Compound, System, Theory, Remark, Result
"AlN(0001), with NH2 on three in four of the top Al atoms and NH3 on the rest, carrying the product of N-H* + RuO4 → N-RuO3(OH)*", "reaction RuO3(OH)* + H2 → (RuO3(OH)·H2)* (with its H-H bond parted), 1.00 nm² slab cell, gas phase at 10 Pa", transition-state theory on optB88-vdW//r²SCAN+rVV10, not checked against measurements; a higher saddle may lie on the way; a structure isn't fully relaxed; the polar slab has an unscreened field; the reference surface relaxed to a lower form; the surface rearranged as it relaxed, log10 of the reverse rate constant in s⁻¹ at 250 °C -9.7
"clean, unfunctionalized surface of amorphous Al₂O₃", "reaction Ru(EtCp)2 → Ru(EtCp)* + EtCp* (Ru(EtCp)2 = bis(ethylcyclopentadienyl)ruthenium), 1.11 nm² slab cell, gas phase at 10 Pa", transition-state theory on rev-vdW-DF2//r²SCAN+rVV10, this method missed its lab check on sticking probabilities; one patch of a glass that a learned potential made; the saddle covers only part of the step, log10 of the reverse rate constant in s⁻¹ at 250 °C 8.9
clean TiN(100) surface, "reaction C5H13O2Si* → C3H7* + C2H6O2Si* at a full inhibitor layer of trimethoxy(propyl)silane (bound by Si(nPr)(OMe)3 → SiC5H13O2* + CH3O*; 1.7 per nm²), slab cell with a surface area of 1.78 nm²", transition-state theory on rev-vdW-DF2//r²SCAN+rVV10, r2SCAN+rVV10 missed its lab check on layers' densities and losses; an unconfirmed saddle; the products may lie far above their lowest places; the saddle may be that of another motion; with estimated vibrations, log10 of the reverse rate constant in s⁻¹ at 250 °C 12.7
bare W(110), "reaction HfCp2Cl2 → HfC10H8Cl* + H* + H* + Cl* (in which further bonds part too; HfCp2Cl2 = dichlorobis(cyclopentadienyl)hafnium), 1.13 nm² cell, gas at 10 Pa", transition-state theory on optB88-vdW//r²SCAN+rVV10, r2SCAN+rVV10 missed its lab check on sticking probabilities; other bonds change too; the saddle covers only part of the step; the saddle may be that of another motion; with estimated vibrations, log10 of the reverse rate constant in s⁻¹ at 250 °C -20.1; decadic logarithm of the reaction probability per incident molecule at 250 °C 0.0
non-crystalline SiO₂ with 4.1 surface OH groups per square nanometer, "reaction O-H* + Hf(MeCp)2Me(OMe) → O-Hf(MeCp)2(OMe)* + CH4 (Hf(MeCp)2Me(OMe) = methoxo(methyl)bis(methylcyclopentadienyl)hafnium) at a full inhibitor layer of acetic acid (bound by AcOH + OH* → C2H3O2* + H2O; 3.4 per nm²), 1.45 nm² slab cell, gas phase at 10 Pa", transition-state theory on optB88-vdW//r²SCAN+rVV10, not checked against measurements; a spectator ligand has slipped on or left its metal; one patch of a glass that a learned potential made; the slab has a lower form; with estimated vibrations, log10 of the reverse rate constant in s⁻¹ at 250 °C -5.4
clean molybdenum (110) surface, "reaction MoO2Cl2 → MoOCl2* + O* at a full inhibitor layer of trichloro(propyl)silane (bound by Si(nPr)Cl3 → SiC3H7* + 3 Cl*; 2.0 per nm²), 1.54 nm² slab cell, gas phase at 10 Pa", transition-state theory on rev-vdW-DF2//r²SCAN+rVV10, "not checked against measurements; its electronic state is in doubt; the inhibitors move aside, over an unknown barrier; with estimated vibrations", "log10 of the reverse rate constant in s⁻¹ at 400 °C 11.6; log10 of the gross forward rate per site in s⁻¹ at 400 °C, not corrected for the reverse reaction 4.2"
clean ruthenium (0001) surface, "reaction HfCp(NMe2)3 → C11H22HfN3* + H* (by C-H scission; HfCp(NMe2)3 = (cyclopentadienyl)tris(dimethylamido)hafnium) at a full inhibitor layer of pivalic acid (bound by tBuCOOH → C5H9O2* + ½ H2; 3.8 per nm²), 1.57 nm² slab cell, gas phase at 10 Pa", transition-state theory on optB88-vdW//r²SCAN+rVV10, "not checked against measurements; a product has no bond to the surface, and might desorb; with estimated vibrations", log10 of the reverse rate constant in s⁻¹ at 250 °C 0.4
non-crystalline Ta₂O₅ with 4.7 surface OH groups per square nanometer, "reaction O-H* + MoF6 → O-MoF5* + HF, 1.27 nm² slab cell, gas phase at 10 Pa", transition-state theory on r²SCAN+rVV10, "this method missed its lab check on sticking probabilities; a lower path may exist; a proton moves first, over the path's highest saddle; one patch of a glass that a learned potential made; other bonds change too; the slab has a lower form", log10 of the reverse rate constant in s⁻¹ at 250 °C 8.1; decadic logarithm of the reaction probability per incident molecule at 250 °C 0.0
non-crystalline HfO₂ with 6.7 surface OH groups per square nanometer, "reaction O-H* + HfCp(NMe2)3 → O-Hf(C5H5)(NMe2)2* + HNMe2 (HfCp(NMe2)3 = (cyclopentadienyl)tris(dimethylamido)hafnium) at a full inhibitor layer of CF3COOH (bound by CF3COOH + OH* → C2O2F3* + H2O; 4.2 per nm²), 1.19 nm² slab cell, gas phase at 10 Pa", transition-state theory on r²SCAN+rVV10, "not checked against measurements; a surface atom is drawn up, over an unknown barrier; an unconfirmed saddle; one patch of a glass that a learned potential made; with estimated vibrations", log10 of the reverse rate constant in s⁻¹ at 250 °C 3.7
amorphous Si3N4 with 4.3 NH2 and 4.3 NH per nm², "reaction N-H* + MoCl5 → N-MoCl4* + HCl at a full inhibitor layer of benzoic acid (bound by PhCOOH + NH2* → C7H5O2* + NH3; 4.3 per nm²), 1.16 nm² cell, gas at 10 Pa", transition-state theory on rev-vdW-DF2//r²SCAN+rVV10, not checked against measurements; a higher saddle may lie on the way; an unconfirmed saddle; its edge-sharing tetrahedra may be unusually reactive; one patch of a glass that a learned potential made; the by-product is still bonded; the slab has a lower form; with estimated vibrations, log10 of the reverse rate constant in s⁻¹ at 400 °C 10.1
bare C54-phase TiSi₂(001), "reaction MoO2Cl2 → MoOCl2* + O* at a full inhibitor layer of pyridine (bound by pyridine → C5H4N* + H*; 3.8 per nm²), 1.57 nm² slab cell, gas phase at 10 Pa", transition-state theory on optB88-vdW//r²SCAN+rVV10, "not checked against measurements; a lower path may exist; from a constrained structure, not a true saddle; the rate leaves out the wait in a deeper state, so may be far too fast; the slab has a lower form; the top may be a constrained point on the way into the layer; with estimated vibrations", log10 of the reverse rate constant in s⁻¹ at 400 °C 6.2
"hydroxylated m-ZrO₂(-111), bridging OH coverage 4.5 nm⁻²", "reaction O-H* + Hf(MeCp)2Me(OMe) → O-Hf(MeCp)2Me* + MeOH (Hf(MeCp)2Me(OMe) = methoxo(methyl)bis(methylcyclopentadienyl)hafnium), 1.33 nm² slab cell, gas phase at 10 Pa", transition-state theory on HSE06-D3(BJ)//r²SCAN+rVV10, r2SCAN+rVV10 missed its lab check on sticking probabilities; a lower path may exist, log10 of the reverse rate constant in s⁻¹ at 250 °C 5.5; decadic logarithm of the reaction probability per incident molecule at 250 °C 0.0
wurtzite CoO(0001) with 5.7 bridging OH per nm² (a model of cobalt's native oxide), "reaction [C2H3O2]* + MoCl5 → Cl* + [C2H3O2]MoCl4* at a full inhibitor layer of acetic acid (bound by AcOH + OH* → C2H3O2* + H2O; 5.7 per nm²), 1.40 nm² cell, gas at 10 Pa", transition-state theory on HSE06-D3(BJ)//r²SCAN+rVV10, "not checked against measurements; from a constrained structure, not a true saddle; its electronic state is in doubt; other bonds change too; with estimated vibrations", log10 of the reverse rate constant in s⁻¹ at 400 °C 8.4